First-principles data

## monoclinic thallium monotelluride (TlTe) in C2/c
HISS results
remark: doubtful
N(E) within ~0.4 eV of EF: 0.245 states/eV per atom

## Ir4Rh in R-3m, neutral O interstitial, 35-atom cell
DFT (PBEsol) results
N(E) within ~0.4 eV of EF: 0.979 states/eV per atom

## trigonal HfV8Mo3 in P3m1, neutral vanadium vacancy (Vac(V)) (site 1 of 4), 36-atom cell
r²SCAN+SOC results
N(E) within ~0.4 eV of EF: 0.870 states/eV per atom

## tetragonal Sr2SnSb2 in P4/mbm, neutral Sn vacancy (V(Sn)), 30-atom cell
HSE06 hybrid DFT results
N(E) within ~0.4 eV of EF: 0.346 states/eV per atom

## tetragonal CoNiAl in I41md, Ge incorporated on the Al sublattice (Ge(Al)) (next to 2 Al, 6 Co and 4 Ni), 25% Ge
mBEEF results
N(E) within ~0.4 eV of EF: 0.533 states/eV per atom
spin polarization P close to the Fermi level: -16.75 %
M_tot per cell: 6.548 μ_B
maximum local spin moment: 1.724 μ_B

## Heusler MnCo2Ge, Ni incorporated on the Mn sublattice (Ni(Mn)), 1 in 8
DFT-LDA results
N(E) within ~0.4 eV of EF: 0.588 states/eV per atom
spin polarization P close to the Fermi level: 8.89 %
M_tot per cell: 36.88 μ_B
maximum local spin moment: 2.896 μ_B

## La6Ir2CoAu in R3
AM05 results
N(E) within ~0.4 eV of EF: 0.803 states/eV per atom

## tetragonal Nb2VO6 in P42/mnm, neutral O vacancy (Vac(O)) (site 1 of 2), 36-atom cell
HSE06 hybrid DFT results
remark: not the ground state
N(E) within ~0.4 eV of EF: 0.043 states/eV per atom
spin polarization P close to the Fermi level: 72.72 %
M_tot per cell: 12 μ_B
maximum local spin moment: 2.159 μ_B

## triclinic Ta3WMo8 in P1
r²SCAN+SOC results
N(E) within ~0.4 eV of EF: 0.459 states/eV per atom

## rhombohedral Zr6AlO in R-3
DFT (PBEsol) results
N(E) within ~0.4 eV of EF: 0.940 states/eV per atom

## L12 TiPd3
DFT-LDA results
N(E) within ~0.4 eV of EF: 0.939 states/eV per atom

## hexagonal MoFeGa in P-62m
HSE06 hybrid DFT results
N(E) within ~0.4 eV of EF: 0.343 states/eV per atom

## hexagonal Hf3Zr3CoSb2 in P-62m
SCAN+rVV10 results
N(E) within ~0.4 eV of EF: 0.783 states/eV per atom

## monoclinic TaMoIr4Co2 in Pm
r²SCAN+rVV10 results
N(E) within ~0.4 eV of EF: 0.646 states/eV per atom

## rhombohedral HfNbV2C4 in R3m, Mn incorporated on the vanadium sublattice (Mn(V)) (site 1 of 4), 25% Mn
DFT-LDA results
N(E) within ~0.4 eV of EF: 0.433 states/eV per atom
spin polarization P close to the Fermi level: -4.33 %
maximum local spin moment: 1.974 μ_B

## LaFeO3 in Imma, neutral Fe vacancy, 40-atom cell
r²SCAN+rVV10 results
N(E) within ~0.4 eV of EF: 0.211 states/eV per atom
spin polarization P close to the Fermi level: -1.11 %
M_tot per cell: 31.49 μ_B
maximum local spin moment: 3.890 μ_B

## tetragonal La3Al2O7 in I4/mmm
HSE06 hybrid DFT results
N(E) within ~0.4 eV of EF: 0.136 states/eV per atom

## monoclinic Sc6PAs5 in C2/m, Te incorporated on the As sublattice (Te(As)) (site 3 of 3), 1 in 20
optPBE-vdW results
N(E) within ~0.4 eV of EF: 0.155 states/eV per atom

## orthorhombic Rh3AuZn4 in Pmmm, Al incorporated on the Zn sublattice (Al(Zn)) (next to 4 Au and 4 Rh), 1 in 16
HSE06 hybrid DFT results
N(E) within ~0.4 eV of EF: 0.216 states/eV per atom

## trigonal Ba2Zn6Sn3 in P31m, Cs incorporated on the Ba sublattice (Cs(Ba)), 1 in 6
r2SCAN meta-GGA results
N(E) within ~0.4 eV of EF: 0.241 states/eV per atom

## tetragonal Ba2Au3Zn4Sn in P-4m2
r²SCAN+SOC results
N(E) within ~0.4 eV of EF: 0.458 states/eV per atom

## CoPtGe2 in P21/m, Au substituting for Co, 1 in 8
HSE06 hybrid DFT results
N(E) within ~0.4 eV of EF: 0.179 states/eV per atom

## tetragonal TaVPd6 in P4/mmm, Mo incorporated on the vanadium sublattice (Mo(V)), 1 in 4
DFT (PBEsol) results
N(E) within ~0.4 eV of EF: 0.772 states/eV per atom
M_tot per cell: 9.918 μ_B
maximum local spin moment: 2.090 μ_B

## rhombohedral Mg9LaY2 in R-3m, Ba incorporated on the La sublattice (Ba(La)), 1 in 4
r²SCAN+SOC results
N(E) within ~0.4 eV of EF: 0.801 states/eV per atom

## La3Pd2Ni7 in C2/m
DFT (PBEsol) results
N(E) within ~0.4 eV of EF: 0.775 states/eV per atom

## Ti3Nb2W2N7 in P3m1, Pb substituting for W (site 2 of 2), 25% Pb
HSE06 hybrid DFT results
N(E) within ~0.4 eV of EF: 0.279 states/eV per atom

## cubic ZrPtIn in F-43m, neutral Pt vacancy (V(Pt)), 24-atom cell
DFT (PBEsol) results
N(E) within ~0.4 eV of EF: 1.074 states/eV per atom

## tetragonal ScTiCo2 in P4/mmm, Y incorporated on the Sc sublattice (Y(Sc)), 1 in 8
BEEF-vdW results
N(E) within ~0.4 eV of EF: 0.755 states/eV per atom
spin polarization P close to the Fermi level: 13.97 %
M_tot per cell: 8.3 μ_B
maximum local spin moment: 0.735 μ_B

## Y3Sb2Se in P-3m1, P substituting for Se, 1 in 4
DFT (PBEsol) results
N(E) within ~0.4 eV of EF: 0.271 states/eV per atom

## cubic Cu3AsSe4 in P-43m
AM05 results
N(E) within ~0.4 eV of EF: 0.464 states/eV per atom

## tetragonal TiRhPtAu in I-4m2, Ga incorporated on the Au sublattice (Ga(Au)), 1 in 8
r²SCAN+SOC results
N(E) within ~0.4 eV of EF: 0.502 states/eV per atom

## Nb3GaC in Cmcm, Hf substituting for Nb (14-fold site), 1 in 18
r2SCAN meta-GGA results
N(E) within ~0.4 eV of EF: 0.429 states/eV per atom